{"compound": "Ti9O17", "space_group": "P-1", "system": "-2% biaxial strain in the (010) plane", "method": "GFN1-xTB (tight binding)", "calculated band gap Eg [eV]": 0.00}
{"compound": "Pd2Pt7AuAg", "space_group": "No. 8", "system": "(010) plane strained biaxially by +0.5%", "method": "r²SCAN", "mean atomic volume [A^3/atom]": 15.6}
{"compound": "Zr2TeSe", "space_group": "P-1", "method": "PBEsol", "mean atomic volume [A^3/atom]": 21.4}
{"compound": "Ru5Co2Ni", "space_group": "No. 166", "method": "SCAN+rVV10", "net magnetic moment μ [μB per atom]": 0.94}
{"compound": "γ-manganese(II) sulfide", "system": "P = 1.5 GPa", "method": "PBEsol", "remark": "not the ground state", "orbital moment m_orb of the most strongly magnetic element [μ_B]": 0.005}
{"compound": "AgCd2GaSe4", "space_group": "No. 8", "system": "(010) plane strained biaxially by +2%, remaining dimensions unchanged", "method": "PBEsol", "calculated band gap Eg [eV]": 0.00, "experiment": "unstrained AgCd2GaSe4 (phase not stated): band gap = 1.74 eV (77 K, approximate value)"}
{"compound": "YNiAu4", "space_group": "F-43m", "method": "SevenNet-l3i5 (machine-learned potential)", "remark": "without LO-TO splitting", "maximum zone-center phonon frequency (no LO-TO splitting) [cm⁻¹]": 208}
{"compound": "PdGa6", "space_group": "No. 123", "method": "TPSS", "remark": "doubtful: it includes the strain energy of another functional's geometry", "formation energy per atom [eV/atom]": -0.16}